Simulation summary

Q: What does ωB97M-V//ωB97X-D3(BJ) give for the gas-phase dissociative ionization e⁻ + Ti(CH2tBu)Cl3 → Ti(CH2tBu)Cl2 + Cl⁺ + 2 e⁻ (remark: not checked against measurements)?
A: The thermochemical threshold energy at 0 K is 17.04 eV.

Q: What does DFT-r2SCAN give for a beryllium-for-indium substitution next to an indium vacancy defect in indium phosphide (InP) (in the lowest form on its migration path) (remark: the pair may not be bound; this method missed its lab check)?
A: The relaxation volume (charge -4, Fermi level at the valence band top) is -39.7 Å³ and the relaxation volume (charge -4, Fermi level at the conduction band bottom) is -94.5 Å³.

Task: estimate the DFT-r2SCAN result for wurtzite GaN with 4.17% Fe on the cation sublattice (stress-free, one quasi-random Ga46Fe2N48 cell, uniform polarization reversal through the layered hexagonal structure) (remark: not checked against measurements).
Answer: switching barrier 476.1 meV per formula unit and energy of the reversed state relative to the start, with the dopants left in place 0.0 meV per formula unit

Task: estimate the optB86b-vdW on r²SCAN geometries result for solute Hf atoms in ruthenium monosilicide (RuSi) (Pm3̄m) (rich limits set by the pure elements or spontaneous vacancies, ignoring other compounds) (remark: the same calculation in r2SCAN missed its lab check).
Answer: equilibrium activation energy of diffusion by Si vacancies, from its most stable site (Ru-rich) 3.49 eV and equilibrium activation energy of diffusion by Si vacancies, from its most stable site (Si-rich) 4.09 eV

Q: What does r²SCAN+rVV10 give for an antipolar o-ZrO₂ (001) film (Pbca, freestanding, 6 cation layers thick) (indexed on a 10.1 × 5.3 × 5.1 Å cell, bare, doped with 2 N for O and 1 O vacancy per 53 Å² cell, dopants in the outermost cation layer) (remark: not checked against measurements; includes a lasting rearrangement of the host; the k-mesh can miss a band edge)?
A: The ionisation energy (face near the dopants) is 6.67 eV, the ionisation energy (far face) is 6.35 eV, the electron affinity (face near the dopants) is 3.43 eV, the electron affinity (far face) is 3.11 eV and the calculated band gap (counting any surface states) is 3.24 eV.

Q: What does collision theory for hard spheres 5 Å across give for the gas-phase abstraction Hf(N(CH3)2)3Cp + OH → Hf(CH3NCH2)(N(CH3)2)2Cp + H2O (remark: not checked against measurements; no saddle was found, and the real rate may be far lower)?
A: The log10 of an upper bound on the rate constant in cm³ molecule⁻¹ s⁻¹ (100 °C, high-pressure limit) is -9.3, the log10 of an upper bound on the rate constant in cm³ molecule⁻¹ s⁻¹ (200 °C, high-pressure limit) is -9.2, the log10 of an upper bound on the rate constant in cm³ molecule⁻¹ s⁻¹ (300 °C, high-pressure limit) is -9.2 and the log10 of an upper bound on the rate constant in cm³ molecule⁻¹ s⁻¹ (400 °C, high-pressure limit) is -9.1.

Task: estimate the HSE06 + transition-state theory with r²SCAN prefactors result for interstitial H in amorphous In2O3 (in cells of 150 atoms) (150-atom sample no. 6) (remark: a learned potential made the glass; the activation energy is too high, to judge by measurements on In-Ga-Zn oxides).
Answer: activation energy of the defect's diffusivity (charge +1, 100 to 400 °C) 1.47 eV and log10 of the diffusivity's Arrhenius prefactor in cm²/s (charge +1, 100 to 400 °C) -0.7

Task: estimate the optB88-vdW//rev-vdW-DF2 result for the reaction Rh(Cp)* + O* → Rh(cyclo[CCHCHCHCH])* + OH* on Rh(100) (remark: the same calculation in rev-vdW-DF2 missed its lab check).
Answer: activation barrier from the separately adsorbed reactants 1.47 eV

Q: What does r²SCAN+rVV10 give for a free-standing (101) film of 6 cation layers cut from tetragonal (P42/nmc) ZrO2 (indexed on a 3.6 × 3.6 × 5.2 Å cell, with 2 H2O taken up on each face, doped with 2 Y for Zr and 1 O vacancy per 45 Å² cell, dopants in the outermost cation layer) (remark: not checked against measurements)?
A: The mean change on doping in the bond vectors of cation layer 1 (counted from the face near the dopants) is 0.38 Å, the mean change on doping in the bond vectors of cation layer 2 (counted from the face near the dopants) is 0.14 Å, the mean change on doping in the bond vectors of cation layer 3 (counted from the face near the dopants) is 0.06 Å, the mean change on doping in the bond vectors of cation layer 4 (counted from the face near the dopants) is 0.02 Å, the mean change on doping in the bond vectors of cation layer 5 (counted from the face near the dopants) is 0.01 Å and the mean change on doping in the bond vectors of cation layer 6 (counted from the face near the dopants) is 0.00 Å.

Q: What does r²SCAN+rVV10 give for the reaction Si-CH3 + HBr → Si-Br + CH4 of one molecule with one Si-CH3 bond in amorphous Si₄₀C₄₄H₆₀ (SiC:H, [H] = 42 at.%) (at one 1.86 Å bond picked as typical, with the attacked Si bonded to 4 C, and the leaving C to 3 H and 1 Si at angles of 107°, 113° and 114° to the bond, in the product) (remark: the glass is a bond-switching model)?
A: The distance from the attacked Si to the molecule's Br is 2.25 Å.

Q: What does r²SCAN+rVV10 give for the reaction Si-H + CH3OH → Si-OCH3 + H2 of one molecule with one Si-H bond in a-Si:H (10% H, H₁₂Si₁₀₈ cell) (at one 1.49 Å bond picked for a low product, with the attacked Si bonded to 1 H and 3 Si, and the leaving H to 1 Si, with the molecule beside it, before it reacts) (remark: a learned potential made the glass)?
A: The distance from the attacked Si to the leaving H is 1.49 Å, the distance from the attacked Si to the molecule's O is 3.69 Å, the distance from the molecule's O to the transferred H is 0.97 Å and the distance from the leaving H to the transferred H is 2.04 Å.

Q: What does detailed balance with unit sticking on r²SCAN+rVV10//rev-vdW-DF2 give for the CH(CH₃)CH₂CH₂CH₂CH₂ ring adsorbed on the silicon-terminated (210) face of HfSi (axes ordered b < c < a) (remark: the same calculation in rev-vdW-DF2 missed its lab check on binding energies)?
A: The log10 of the desorption rate constant in s⁻¹ (200 °C) is 9.8, the log10 of the desorption rate constant in s⁻¹ (300 °C) is 11.0 and the log10 of the desorption rate constant in s⁻¹ (400 °C) is 11.8.

Q: What does DFT-r2SCAN give for a silver-for-aluminum substitution in ordered Sc₀.₁₂₅Al₀.₈₇₅N (Cm) (an ordered alloy, on the 2a site with 4 N neighbours at a mean 1.91 Å) (remark: the spin is unsure)?
A: The unpaired electrons (charge +1) is 1, the unpaired electrons (charge 0) is 2, the unpaired electrons (charge -1) is 1, the unpaired electrons (charge -2) is 0.0, the local moment on the Ag atom (charge +1, in its PAW sphere) is 0.16 μB and the local moment on the Ag atom (charge 0, in its PAW sphere) is 0.41 μB.

Task: estimate the ωB97X-D3(BJ) result for the protolysis transition state (MoI₄ + HN(CH₃)₂ → Mo(N(CH₃)₂)I3 + HI, gas phase) (triplet path).
Answer: magnitude of the imaginary frequency 821 cm-1, total Hirshfeld charge on the first reactant's atoms -0.15 e and net spin population on the first reactant's atoms 1.94

Task: estimate the r²SCAN+rVV10 result for the reaction Si-C + CH3OH → Si-OCH3 + H-C of one molecule with one Si-C bond in amorphous SiBCN containing 8 atomic percent hydrogen (modeled as Si₂₈B₂₄N₅₄C₈H₁₀) (at one 1.93 Å bond picked for a low transition state, with the attacked Si bonded to 3 N and 1 C, and the leaving C to 2 B and 2 Si at angles of 95°, 112° and 129° to the bond) (remark: this method missed its lab check on reaction energies; the glass is a bond-switching model; other bonds change too; this glass's gap and easiest reactions may be those of defects).
Answer: reaction energy (from the free gas and the empty glass, negative if favourable) -0.41 eV

Q: What does DFT-r2SCAN give for an O atom (neighbours Zn at 1.88 Å (which has 4 O), Zn at 1.93 Å (4 O), Zn at 2.11 Å (4 O), In at 2.13 Å (3 O); 2.5 Å from the defect) at an O vacancy (charge 0; the missing O was bonded to 2 In and 2 Zn; nearest metals In at 1.9 Å, In at 1.9 Å, Zn at 2.2 Å, Zn at 2.3 Å and Ga at 3.4 Å) in a-InGaZnO₄ model prepared by cooling at 3 K/ps (remark: not checked against measurements; a learned potential made the glass; with the core hole its sign may differ)?
A: The initial-state O 1s binding-energy shift (relative to its element's mean in the defect-free film) is 0.23 eV and the initial-state O 1s binding-energy shift (relative to the same atom without the defect) is 0.56 eV.

Q: What does optB88-vdW//rev-vdW-DF2 give for Ni(CO)₄* → Ni(CO)₃* + CO* on Ni-precovered, Si-terminated NiSi₂(111) (15.6 Ni/nm²) (1.15 nm² cell) (remark: the same calculation in rev-vdW-DF2 missed its lab check on clean surfaces' barriers; the saddle is mainly another motion than the bond's breaking; it binds differently on the clean surface)?
A: The energy of the transition state less that on the clean surface, both relative to the gas is -1.05 eV.

Task: estimate the PBEsol on HSE06 geometries result for an oxygen-for-nitrogen substitution next to an oxygen-for-nitrogen substitution in hexagonal boron nitride (at the measured lattice, charge -1, spin 1/2, about C1 symmetry, nucleus: B with 2 N at 1.45 to 1.48 Å and 1 B at 1.63 Å, 1.63 Å from the atom with the most spin).
Answer: isotropic ¹¹B hyperfine coupling a 12.4 MHz, axial ¹¹B hyperfine coupling b (A∥ = a + 2b) 14.9 MHz, quadrupole coupling eQVzz/h of ¹¹B 3.18 MHz and net spin on the atom (in its Voronoi cell) 0.200 electrons

Task: estimate the PBEsol ΔSCF on r²SCAN+rVV10 geometries result for a C atom (bonded to 3 H and C; one of 2 alike) of intact adsorbed ZnEt2 on hydroxylated wurtzite ZnO(0001), with 5.6 bridging OH per nm² (coverage 0.92 per nm²) (remark: not checked against measurements; the slab has an unscreened polarization field; at best metastable, as a reacted form is lower; a bond of the surface opens).
Answer: core-level C 1s binding-energy shift (relative to C bonded to 3 H and C in gaseous ZnEt2) -2.17 eV

Q: What does LAK on r²SCAN geometries give for a Ga atom (bonded to 4 O; 3.86 Å from the defect) at interstitial H (charge -1; as H on metal; nearest metals Zn at 1.6 Å, Ga at 1.8 Å, Ga at 2.4 Å, Ga at 2.8 Å and Ga at 2.9 Å) in amorphous In-Ga-Zn oxide (In:Ga:Zn = 1:4:1) (remark: such values missed their lab check; a learned potential made the glass; usually not the lowest form at this charge; includes a lasting rearrangement of the glass)?
A: The quadrupole coupling C_Q of ⁷¹Ga is -30.6 MHz.

Task: estimate the DFT-r2SCAN result for an H on metal at an O vacancy holding one H (charge +1) in amorphous In-Ga oxide (In:Ga = 1:5) (remark: such values missed their lab check, which had only other elements; a learned potential made the glass; some sites aren't minima in HSE06; some sites include a lasting rearrangement of the glass).
Answer: size of the quadrupole coupling C_Q of ²H (mean over the 6 sites where it's bonded to 1 In and 1 Ga) 0.071 MHz

Q: What does HSE06-D3(BJ)//r²SCAN+rVV10 with a ωB97M-V cluster correction give for the etch step (*Si)(*SiH)2Si(OH) + OH(g) → Si-O-Si, with the radical bridging the two atoms whose bond has parted (OH• breaking the Si-Si chain bond) on Si(110) with one H bonded to every outermost Si atom (1.25 nm² cell) (remark: not checked against measurements)?
A: The reaction energy (from the separated reactants to the product) is -2.00 eV.

Task: estimate the DFT-HSE06 result for aluminum in an interstitial position in monoclinic gallium oxide (charge +3).
Answer: distance from Al to O (the 2 nearest O) 1.79 Å, stretching force constant between Al and O (the 2 nearest O) 11.8 eV/Å², distance from Al to O (the 3rd nearest O) 1.83 Å, stretching force constant between Al and O (the 3rd nearest O) 8.7 eV/Å², distance from Al to O (the 4th nearest O) 1.94 Å and stretching force constant between Al and O (the 4th nearest O) 2.1 eV/Å²

Task: estimate the rev-vdW-DF2 result for IrCl(CO)₃* dissociation into IrCl(CO)₂* and CO* on B-precovered Ir(111) (21.3 B/nm²) (1.03 nm² cell) (remark: this method missed its lab check on clean surfaces' barriers; the surface itself rearranges; an adsorbed state may be short-lived; the barrier may be too high, as the path starts above the reactants' lowest state; the search may have missed a lower arrangement of the layer).
Answer: activation barrier from the adsorbed reactant 1.08 eV